| Formula | Space group | Method | Remark | Excess enthalpy over a mechanical mixture of P63mc PbAt2 and P63mc PbI2 [meV per atom] |
|---|---|---|---|---|
| Pb4AtI7 | Cm | r²SCAN | doubtful: it includes the strain energy of another functional's geometry | 0.106 |